Simulation summary

## monoclinic zirconia (P2$_{1}$/c), Si–C defect pair (Si$_\text{Zr}$–C$_\text{O}$), charge +2, on the O site with 3 Zr at 2.05 to 2.16 Å, atom: Zr with 6 O at 2.04 to 2.29 Å and 1 C at 2.44 Å, 2.2 Å from the defect
r²SCAN ΔSCF results
remark: such values missed their lab check, which had only other elements
Zr 3d core-electron binding energy shift (ΔCEBE) relative to the pristine lattice: -0.18 eV
Zr 3d BE shift due to initial-state effects, relative to the perfect lattice: 0.07 eV
final-state contribution to the Zr 3d core-level shift relative to the perfect crystal: -0.25 eV

## a-Hf$_{0.5}$Zr$_{0.5}$O$_{2}$ on a-SiO$_{2}$, Zr atom (bonded to 7 O at 2.03 to 2.80 Å; 4.9 Å into the amorphous Hf0.5Zr0.5O2 from the interface) in a stack
r²SCAN ΔSCF on HSE06 geometries results
remark: atoms' shifts narrowly missed their lab check; one small model of the interface
Zr 3d binding energy shift relative to the average inside the amorphous Hf$_{0.5}$Zr$_{0.5}$O$_{2}$: -0.24 eV

## HfZrO$_{4}$ (HZO) (Pc), native O interstitial, polar orthorhombic phase, Hf and Zr in alternate (001) planes, charge -2, atom: Zr with 8 O at 2.04 to 2.62 Å, 2.1 Å from the defect
HSE06 ΔSCF on r²SCAN geometries results
remark: such values missed their lab check, which had only other elements
Zr 3d core-electron binding energy shift (ΔCEBE) relative to the pristine lattice: -0.33 eV

## zircon (ZrSiO$_{4}$), vacant Si site, charge -4, atom: Zr with 8 O at 2.01 to 2.60 Å, 2.7 Å from the defect
PBEsol ΔSCF on r²SCAN geometries results
remark: such values missed their lab check, which had only other elements
Zr 3d core-electron binding energy shift (ΔCEBE) relative to the pristine lattice: -1.78 eV

## alpha-quartz silica, Zr–C defect pair (Zr$_\text{Si}$–C$_\text{Si}$), charge 0, atom: Zr with 4 O at 1.93 to 1.97 Å, part of the defect
PBEsol ΔSCF on r²SCAN geometries results
remark: such values missed their lab check, which had only other elements
Zr 3d core-level shift with respect to Zr_Si in the 0 charge state: 0.16 eV